antimony substituting for a threefold-coordinated silicon atom bonded to three nitrogen atoms close to the interface of SiO$_2$ on Si$_3$N$_4$, z = 6.8 Å into amorphous Si$_3$N$_4$, with z = 0 at interface 1
functional: HSE06
remark: one site in one model; the glass itself may hold the carrier; this method missed its lab check
+1/0 CTL referenced to the VBM of amorphous Si$_3$N$_4$: 0.16 eV